TPSS predicts that ordered Ta₀.₅Nb₀.₅Al₃ in #123 (+1% biaxial (001) strain at constant perpendicular cell length) has an average DOS within approximately ±0.2 eV of the Fermi level of 0.134 states/eV per atom.